At the r²SCAN+U level, VCaSiO5 (space group Cc, no. 9) shows a ΔHf of -3.1 eV/atom.
At the r²SCAN+rVV10 level, CsGeBr3 (cesium germanium bromide) (space group P2_12_12_1, no. 19) shows a ΔHf of -1.2 eV/atom.
At the r²SCAN+rVV10 level, PdAs2F12 (space group P-1, no. 2) shows a ΔHf of -2.1 eV/atom.
According to r²SCAN+D4, As2O3 (arsenic trioxide) (space group C2, no. 5) has a ΔHf of -1.3 eV/atom. In experiments on As2O3 (phase not stated), the formation enthalpy is -157 kcal/mol (298 K).
At the HSEsol level, MgLi2GeSe4 (space group I-4, no. 82) shows a ΔHf of -1.0 eV/atom.
According to r2SCAN, CoCrO5P (space group C2/c, no. 15) has a ΔHf of -2.1 eV/atom.
At the r2SCAN level, PdMgSi (space group P4/nmm, no. 129) shows a ΔHf of -0.4 eV/atom.
At the r2SCAN level, Al7Fe5Lu (space group Imm2, no. 44) shows a ΔHf of -0.4 eV/atom.
According to r2SCAN, GaCoZr (space group P-62m, no. 189) has a ΔHf of -0.5 eV/atom.
According to r²SCAN+rVV10, Rb2PtI2Br4 (space group I4/mmm) has a ΔHf of -1.1 eV/atom.
According to r²SCAN+rVV10, NaGeCl3 (space group R3c) has a ΔHf of -1.4 eV/atom.
At the r²SCAN+rVV10 level, ordered Cs0.5Li0.5Cl (space group P-4m2, no. 115) shows a ΔHf of -2.2 eV/atom.